Calculated properties

Ag$_5$BiO$_5$ (C2/m) by DFT-r2SCAN => computed bandgap 0.00 eV
V$_2$Ir$_3$Zn (P4/mmm) by DFT-PBEsol => atomic volume 13.5 Å³ per atom
Hf4N (Cmce), at 7.5 GPa by MS-PBEl => average DOS within approximately ±0.2 eV of the Fermi level 0.580 states/eV per atom
ordered Hf$_{0.5}$Zr$_{0.5}$Fe$_2$ (F$\bar{4}$3m), at the lattice parameters of HfFe$_4$Pd by DFT-r2SCAN => bulk modulus 191 GPa
K$_2$TiN$_2$ (P$\bar{3}$m1), (0001) plane strained biaxially by +1.2% by DFT-r2SCAN => length of lattice vector a 3.213 Å, c-axis length 10.56 Å, calculated density 2.709 g/cm^3, nearest-neighbor distance averaged over all atoms 2.323 Å, shortest K–neighbor distance in the first coordination shell 2.610 Å, maximum first-shell bond length around potassium 2.610 Å
AgCu (R$\bar{3}$m), -1.5% uniaxial deformation along [0001] by MEAM (force field) => atomic volume 14.7 Å³ per atom
Na2CdBr4 (Cmmm), -0.75% uniaxial strain along [001] by SevenNet-l3i5 (machine-learned potential) => atomic volume 30.8 Å³ per atom
C5H8F4N2O (C2/c), at 1 GPa by r²SCAN+D3(BJ) => maximum first-shell bond length around carbon 1.542 Å, change in cell volume -5.879 %